Relaxed structures from a DFT study of the reaction SiH2Cl* → SiH2* + Cl* (decomposition of an adsorbed fragment; the group's Cl moves to a surface Si atom that is three or more bonds from its site, and its Si atom bonds to a surface Si atom that is two bonds from its site) at the two atoms of one dimer (Ge-SiH2Cl and Ge-Cl) on otherwise clean Si(001)-2×1

They can include metastable forms and reference structures, such as a clean host or a free molecule. Learned potentials proposed many of the starting structures, and made any amorphous part.

A slab (Cl2Ge2H36Si111), relaxed in r2SCAN+rVV10 with the first 64 atoms held:
151
Lattice="15.3748 0 0 0 15.3748 0 0 0 25" pbc="T T F"
H 1.922 0.789 6
H 5.766 0.789 6
H 9.609 0.789 6
H 13.453 0.789 6
H 1.922 3.055 6
H 5.766 3.055 6
H 9.609 3.055 6
H 13.453 3.055 6
H 1.922 4.633 6
H 5.766 4.633 6
H 9.609 4.633 6
H 13.453 4.633 6
H 1.922 6.899 6
H 5.766 6.899 6
H 9.609 6.899 6
H 13.453 6.899 6
H 1.922 8.476 6
H 5.766 8.476 6
H 9.609 8.476 6
H 13.453 8.476 6
H 1.922 10.742 6
H 5.766 10.742 6
H 9.609 10.742 6
H 13.453 10.742 6
H 1.922 12.32 6
H 5.766 12.32 6
H 9.609 12.32 6
H 13.453 12.32 6
H 1.922 14.586 6
H 5.766 14.586 6
H 9.609 14.586 6
H 13.453 14.586 6
Si 1.922 1.922 6.968
Si 5.766 1.922 6.968
Si 9.609 1.922 6.968
Si 13.453 1.922 6.968
Si 1.922 5.766 6.968
Si 5.766 5.766 6.968
Si 9.609 5.766 6.968
Si 13.453 5.766 6.968
Si 1.922 9.609 6.968
Si 5.766 9.609 6.968
Si 9.609 9.609 6.968
Si 13.453 9.609 6.968
Si 1.922 13.453 6.968
Si 5.766 13.453 6.968
Si 9.609 13.453 6.968
Si 13.453 13.453 6.968
Si 0 1.922 8.327
Si 3.844 1.922 8.327
Si 7.687 1.922 8.327
Si 11.531 1.922 8.327
Si 0 5.766 8.327
Si 3.844 5.766 8.327
Si 7.687 5.766 8.327
Si 11.531 5.766 8.327
Si 0 9.609 8.327
Si 3.844 9.609 8.327
Si 7.687 9.609 8.327
Si 11.531 9.609 8.327
Si 0 13.453 8.327
Si 3.844 13.453 8.327
Si 7.687 13.453 8.327
Si 11.531 13.453 8.327
Si 15.317 -0.001 9.681
Si 3.887 3.847 9.689
Si 7.648 3.847 9.688
Si 11.543 3.849 9.708
Si 15.34 3.84 9.692
Si 3.884 7.68 9.677
Si 7.648 7.684 9.684
Si 11.584 7.676 9.66
Si 15.342 7.685 9.668
Si 3.878 11.537 9.67
Si 7.651 11.534 9.668
Si 11.589 11.547 9.672
Si 15.355 11.537 9.687
Si 3.874 15.372 9.7
Si 7.649 15.373 9.703
Si 11.549 15.367 9.699
Si 1.893 -0.001 10.945
Si 1.918 7.687 10.927
Si 9.633 7.659 10.907
Si 9.62 11.567 10.903
Si 1.93 3.847 10.957
Si 9.577 3.873 10.999
Si 1.94 11.525 10.958
Si 9.597 15.354 10.997
Si 13.448 3.826 11.144
Si 5.773 3.85 11.148
Si 5.757 7.667 11.137
Si 13.462 7.682 11.108
Si 5.76 11.544 11.1
Si 13.473 11.557 11.131
Si 13.438 15.368 11.145
Si 5.764 15.37 11.169
Si 9.706 9.613 12.12
Si 1.913 1.918 12.281
Si 9.593 1.927 12.299
Si 1.943 5.78 12.261
Si 9.545 5.814 12.338
Si 1.974 9.592 12.266
Si 9.593 13.417 12.331
Si 1.913 13.454 12.28
Si 13.453 5.765 12.518
Si 5.745 9.625 12.47
Si 13.494 9.613 12.487
Si 5.761 1.931 12.563
Si 13.445 1.908 12.568
Si 5.768 5.759 12.584
Si 5.759 13.427 12.565
Si 13.435 13.46 12.577
Si 7.862 9.62 13.481
Si 11.463 9.662 13.675
Si 0.1 1.795 13.823
Si 11.415 1.801 13.831
Si 3.732 2.027 13.813
Si 7.78 2.018 13.833
Si 3.719 5.693 13.788
Si 0.103 5.806 13.764
Si 11.433 5.779 13.776
Si 0.124 9.573 13.754
Si 3.757 9.672 13.796
Si 3.731 13.34 13.811
Si 11.391 13.49 13.833
Si 0.099 13.57 13.824
Si 7.765 5.751 13.912
Si 7.755 13.328 13.888
Si 1.022 3.808 14.543
Si 1.042 11.567 14.539
Si 10.498 3.806 14.57
Si 2.856 15.371 14.552
Si 8.674 15.366 14.59
Si 3.195 7.681 14.944
Si 0.785 7.691 15.009
Ge 10.776 7.765 14.952
Si 8.445 11.316 14.999
Si 10.841 11.505 14.979
Ge 8.283 7.869 15.062
Si 3.231 3.861 15.243
Si 3.253 11.508 15.248
Si 10.893 15.344 15.236
Si 8.29 3.855 15.257
Si 0.634 15.37 15.287
H 0.251 7.697 16.399
H 11.387 11.419 16.364
H 6.144 9.753 16.536
Si 7.631 9.697 16.57
Cl 3.919 7.641 16.895
Cl 11.709 7.839 16.936
H 8.092 9.694 17.985

A slab (Cl2Ge2H34Si111), relaxed in r2SCAN+rVV10 with the first 64 atoms held:
149
Lattice="15.3748 0 0 0 15.3748 0 0 0 25" pbc="T T F"
H 1.922 0.789 6
H 5.766 0.789 6
H 9.609 0.789 6
H 13.453 0.789 6
H 1.922 3.055 6
H 5.766 3.055 6
H 9.609 3.055 6
H 13.453 3.055 6
H 1.922 4.633 6
H 5.766 4.633 6
H 9.609 4.633 6
H 13.453 4.633 6
H 1.922 6.899 6
H 5.766 6.899 6
H 9.609 6.899 6
H 13.453 6.899 6
H 1.922 8.476 6
H 5.766 8.476 6
H 9.609 8.476 6
H 13.453 8.476 6
H 1.922 10.742 6
H 5.766 10.742 6
H 9.609 10.742 6
H 13.453 10.742 6
H 1.922 12.32 6
H 5.766 12.32 6
H 9.609 12.32 6
H 13.453 12.32 6
H 1.922 14.586 6
H 5.766 14.586 6
H 9.609 14.586 6
H 13.453 14.586 6
Si 1.922 1.922 6.968
Si 5.766 1.922 6.968
Si 9.609 1.922 6.968
Si 13.453 1.922 6.968
Si 1.922 5.766 6.968
Si 5.766 5.766 6.968
Si 9.609 5.766 6.968
Si 13.453 5.766 6.968
Si 1.922 9.609 6.968
Si 5.766 9.609 6.968
Si 9.609 9.609 6.968
Si 13.453 9.609 6.968
Si 1.922 13.453 6.968
Si 5.766 13.453 6.968
Si 9.609 13.453 6.968
Si 13.453 13.453 6.968
Si 0 1.922 8.327
Si 3.844 1.922 8.327
Si 7.687 1.922 8.327
Si 11.531 1.922 8.327
Si 0 5.766 8.327
Si 3.844 5.766 8.327
Si 7.687 5.766 8.327
Si 11.531 5.766 8.327
Si 0 9.609 8.327
Si 3.844 9.609 8.327
Si 7.687 9.609 8.327
Si 11.531 9.609 8.327
Si 0 13.453 8.327
Si 3.844 13.453 8.327
Si 7.687 13.453 8.327
Si 11.531 13.453 8.327
Si 15.318 -0.001 9.68
Si 3.888 3.847 9.687
Si 7.649 3.847 9.687
Si 11.542 3.849 9.708
Si 15.341 3.841 9.692
Si 3.877 7.679 9.679
Si 7.644 7.683 9.681
Si 11.58 7.676 9.66
Si 15.341 7.685 9.669
Si 3.881 11.537 9.669
Si 7.658 11.534 9.67
Si 11.589 11.547 9.672
Si 15.357 11.537 9.688
Si 3.877 15.373 9.699
Si 7.65 15.372 9.702
Si 11.547 15.366 9.7
Si 1.896 0.001 10.941
Si 1.913 7.687 10.937
Si 9.628 7.654 10.906
Si 9.626 11.562 10.913
Si 1.932 3.848 10.956
Si 9.576 3.871 10.999
Si 1.944 11.526 10.958
Si 9.597 15.351 11
Si 13.447 3.828 11.142
Si 5.775 3.85 11.145
Si 5.753 7.665 11.134
Si 13.459 7.683 11.105
Si 5.764 11.546 11.099
Si 13.473 11.559 11.13
Si 13.439 15.371 11.143
Si 5.766 15.371 11.167
Si 9.704 9.605 12.124
Si 1.916 1.918 12.275
Si 9.591 1.924 12.298
Si 1.945 5.779 12.271
Si 9.542 5.811 12.337
Si 1.979 9.594 12.275
Si 9.597 13.411 12.344
Si 1.918 13.457 12.276
Si 13.444 5.767 12.516
Si 5.745 9.624 12.464
Si 13.488 9.614 12.483
Si 5.763 1.932 12.561
Si 13.446 1.911 12.565
Si 5.77 5.756 12.582
Si 5.763 13.43 12.562
Si 13.442 13.463 12.575
Si 7.856 9.615 13.477
Si 11.466 9.66 13.68
Si 0.103 1.799 13.816
Si 11.416 1.811 13.824
Si 3.734 2.029 13.808
Si 7.779 2.026 13.834
Si 3.727 5.689 13.791
Si 0.087 5.804 13.769
Si 11.428 5.785 13.777
Si 0.112 9.579 13.755
Si 3.767 9.674 13.798
Si 3.736 13.342 13.807
Si 11.407 13.508 13.839
Si 0.105 13.573 13.818
Si 7.766 5.749 13.913
Si 7.754 13.329 13.892
Si 1.021 3.811 14.54
Si 1.042 11.567 14.538
Si 2.862 15.372 14.547
Si 10.492 3.812 14.564
Si 8.672 15.372 14.581
Si 0.808 7.694 14.949
Si 3.212 7.681 14.94
Si 10.824 11.513 14.927
Ge 10.77 7.767 14.96
Si 8.444 11.314 14.993
Ge 8.278 7.866 15.06
Si 3.232 3.858 15.241
Si 3.257 11.51 15.242
Si 10.89 15.36 15.234
Si 0.637 -0.001 15.279
Si 8.288 3.857 15.268
H 6.142 9.759 16.508
Si 7.629 9.697 16.564
Cl 3.927 7.641 16.893
Cl 11.669 7.82 16.958
H 8.071 9.694 17.984

A slab (Cl2Ge2H34Si111), relaxed in r2SCAN+rVV10 with the first 64 atoms held:
149
Lattice="15.3748 0 0 0 15.3748 0 0 0 25" pbc="T T F"
H 1.922 0.789 6
H 5.766 0.789 6
H 9.609 0.789 6
H 13.453 0.789 6
H 1.922 3.055 6
H 5.766 3.055 6
H 9.609 3.055 6
H 13.453 3.055 6
H 1.922 4.633 6
H 5.766 4.633 6
H 9.609 4.633 6
H 13.453 4.633 6
H 1.922 6.899 6
H 5.766 6.899 6
H 9.609 6.899 6
H 13.453 6.899 6
H 1.922 8.476 6
H 5.766 8.476 6
H 9.609 8.476 6
H 13.453 8.476 6
H 1.922 10.742 6
H 5.766 10.742 6
H 9.609 10.742 6
H 13.453 10.742 6
H 1.922 12.32 6
H 5.766 12.32 6
H 9.609 12.32 6
H 13.453 12.32 6
H 1.922 14.586 6
H 5.766 14.586 6
H 9.609 14.586 6
H 13.453 14.586 6
Si 1.922 1.922 6.968
Si 5.766 1.922 6.968
Si 9.609 1.922 6.968
Si 13.453 1.922 6.968
Si 1.922 5.766 6.968
Si 5.766 5.766 6.968
Si 9.609 5.766 6.968
Si 13.453 5.766 6.968
Si 1.922 9.609 6.968
Si 5.766 9.609 6.968
Si 9.609 9.609 6.968
Si 13.453 9.609 6.968
Si 1.922 13.453 6.968
Si 5.766 13.453 6.968
Si 9.609 13.453 6.968
Si 13.453 13.453 6.968
Si 0 1.922 8.327
Si 3.844 1.922 8.327
Si 7.687 1.922 8.327
Si 11.531 1.922 8.327
Si 0 5.766 8.327
Si 3.844 5.766 8.327
Si 7.687 5.766 8.327
Si 11.531 5.766 8.327
Si 0 9.609 8.327
Si 3.844 9.609 8.327
Si 7.687 9.609 8.327
Si 11.531 9.609 8.327
Si 0 13.453 8.327
Si 3.844 13.453 8.327
Si 7.687 13.453 8.327
Si 11.531 13.453 8.327
Si 15.309 0.001 9.682
Si 3.904 3.845 9.687
Si 7.668 3.845 9.694
Si 15.347 3.843 9.688
Si 11.566 3.852 9.706
Si 3.859 7.681 9.679
Si 7.638 7.687 9.681
Si 11.573 7.674 9.669
Si 15.322 7.684 9.679
Si 3.898 11.54 9.669
Si 7.665 11.534 9.674
Si 11.606 11.542 9.667
Si 15.367 11.534 9.68
Si 3.866 15.372 9.695
Si 7.627 15.371 9.695
Si 11.528 15.368 9.702
Si 1.888 0.002 10.941
Si 1.945 3.845 10.94
Si 1.898 7.688 10.944
Si 9.614 7.657 10.914
Si 1.956 11.534 10.942
Si 9.647 11.556 10.903
Si 9.609 3.864 10.997
Si 9.563 15.348 10.992
Si 13.42 0.006 11.139
Si 5.738 7.674 11.122
Si 13.442 7.675 11.134
Si 13.49 11.539 11.125
Si 5.775 11.556 11.114
Si 5.792 3.843 11.152
Si 13.467 3.845 11.151
Si 5.745 15.365 11.164
Si 9.712 9.611 12.135
Si 1.914 1.924 12.268
Si 9.59 1.916 12.299
Si 1.911 5.765 12.27
Si 9.584 5.802 12.337
Si 1.944 9.612 12.269
Si 9.538 13.406 12.323
Si 1.913 13.456 12.269
Si 5.744 9.62 12.466
Si 13.508 9.612 12.511
Si 13.46 13.455 12.539
Si 5.759 1.921 12.566
Si 13.441 1.92 12.562
Si 5.753 5.77 12.564
Si 13.441 5.763 12.565
Si 5.771 13.44 12.585
Si 7.858 9.635 13.483
Si 11.474 9.647 13.699
Si 0.1 1.817 13.807
Si 7.778 1.811 13.836
Si 3.725 2.03 13.808
Si 11.412 2.019 13.829
Si 3.724 5.654 13.803
Si 11.402 5.674 13.814
Si 0.1 5.876 13.811
Si 0.13 9.502 13.799
Si 3.765 9.72 13.802
Si 3.727 13.345 13.804
Si 11.418 13.413 13.77
Si 0.102 13.561 13.811
Si 7.742 5.86 13.892
Si 7.774 13.442 13.913
Si 0.984 3.846 14.544
Si 2.862 7.694 14.529
Si 0.995 11.533 14.541
Si 2.843 15.373 14.541
Si 10.482 0.015 14.563
Si 8.687 3.83 14.59
Ge 10.854 7.711 14.954
Si 8.364 11.363 14.985
Si 10.764 11.492 14.963
Ge 8.368 7.914 15.071
Si 10.906 3.85 15.25
Si 0.62 0.003 15.267
Si 3.209 3.844 15.27
Si 0.641 7.693 15.264
Si 3.222 11.531 15.264
Si 8.277 15.347 15.266
H 6.144 9.693 16.519
Si 7.635 9.709 16.571
Cl 11.546 11.516 16.884
Cl 11.691 7.745 16.972
H 8.072 9.718 17.993
